r2SCAN gives Pt5PdGe3 [No. 38] an energy of formation of -0.39 eV/atom.

r2SCAN gives C6H6S6 [No. 14] (pressure: 1.5 GPa) a hole mass (harmonic mean over directions) of 4.146 m_e.

PBEsol gives Cs2MoI3Br3 [No. 164] ((0001)-plane biaxial strain: +2%) a volume of 38.1 Å³/atom.

WC predicts that Ag7Pb [No. 225] (remark: doubtful: it includes the strain energy of another functional's geometry) has an energy of formation of 0.06 eV/atom.

PBEsol predicts that Ti5Mo4Ir [No. 123] has a density of states within about 0.2 eV of the Fermi level of 1.237 states/eV per atom.

r2SCAN gives Mo5Ni4 [No. 139] (+2% [110] uniaxial strain, lateral dimensions fixed) a mean distance to the nearest neighbour of 2.587 Å, a shortest distance from Ni to its first shell of neighbours of 2.577 Å and a longest distance from Ni to its first shell of neighbours of 2.800 Å.

TASK predicts that CH3Cl [No. 14] (pressure: 4 GPa) has a mean electron mass of 1.24 m_e.

PBEsol predicts that Ge7Si [No. 215] has a Poisson's ratio (Hill average) of 0.221, a Vickers hardness (empirical estimate) of 7.438 GPa, a longitudinal speed of sound in a polycrystal of 5.282 km/s, a transverse speed of sound in a polycrystal of 3.160 km/s and an elastic Debye temperature of 368.4 K.